| Crystal | Case | Functional | Remark | Result |
|---|---|---|---|---|
| GaAs0.25P0.75/GaP on AlP0.9375Sb0.0625(110) | - | HSE06 + SOC | - | electron barrier from the first layer into the second -0.065 eV; hole barrier from the first layer into the second 0.125 eV; theoretical first layer's gap 2.086 eV; theoretical second layer's gap 2.145 eV |
| amorphous HfO2 with a crystalline Pt3Ni metal gate, interfacial oxygen 2 nm⁻² | - | r2SCAN | a learned potential made the glass; this method failed its lab check | effective work function 5.459 eV |
| TaSi2 on H-terminated diamond(111) | - | r2SCAN | - | interface energy 1.39 J/m² |
| vertical WS2/ZrNI heterostructure of monolayers | - | HSE06 with r2SCAN's spin-orbit shift | - | theoretical lower sheet's gap 1.168 eV; theoretical upper sheet's gap 2.044 eV |
| amorphous Al2O3 with a Be3Hf metal gate | - | r2SCAN | a learned potential made the glass | work function of the parted electrode 3.726 eV; unrelaxed work of separation 2.965 J/m² |
| WSi2(110)/Si(111) interface with interstitial O | 1.95×10¹⁴ cm⁻² | HSE06 | another sort of site lies lower; the contact is strongly strained; an idealized interface; the same calculation in r2SCAN failed its lab check | segregation energy (from the interior of Si) -0.72 eV; segregation energy (from the interior of WSi2) -5.17 eV; partition energy (inside WSi2 less inside Si) 4.45 eV |
| ML SnS2/Ti3C2Cl2 | - | r2SCAN+rVV10 with HSE06 band edges | this method failed a lab check: a barrier's change between two contacts, against spectra | electron barrier 0.259 eV; hole barrier 2.204 eV |
| AlAs0.3125P0.6875/GaAs0.8125Sb0.1875 heterojunction, strained to GaAs (001) | - | HSE06 + SOC | - | electron barrier from the first layer into the second 0.227 eV; hole barrier from the first layer into the second -1.118 eV; theoretical first layer's gap 1.880 eV; theoretical second layer's gap 0.989 eV |
| P-6m2 MoP(10-11) on P4/mmm TaRu(101) | - | r2SCAN+rVV10 | - | work of separation 4.42 J/m²; shortest distance across 2.48 Å; contact potential -0.33 eV |
| LaP (100) [Fm-3m]/BaCu2Se2 (100) [Pnma] heterojunction | - | r2SCAN+rVV10 with HSE06 band edges | - | valence offset (film less substrate) 0.81 eV; conduction offset (film less substrate) -0.81 eV |
| TiN on CdZnTe2(110) | - | r2SCAN | - | interface energy 1.85 J/m² |
| Mo2GaC (10-10) [P63/mmc]/InP (110) [F-43m] junction | - | r2SCAN+rVV10 | this method failed a lab check: work of separation | work of separation 1.02 J/m² |
| amorphous Y0.9Mg0.1O1.45 deposited on 4H-SiC | - | r2SCAN | a learned potential made the glass | insulator density 4.702 g/cm³; insulator's optical permittivity 3.643 |
| Y on amorphous HfO2 | - | r2SCAN | a learned potential made the glass; this method failed a lab check: effective work function on HfO₂ | effective work function 3.307 eV |
| V2AlC (0001) [P63/mmc]/Ag (111) [Fm-3m] junction | - | r2SCAN+rVV10 | - | work of separation 3.56 J/m²; shortest distance across 2.83 Å; contact potential 0.42 eV |
| La2Ni3 on β-Ga2O3(001) | - | r2SCAN | - | interface energy -4.46 J/m² |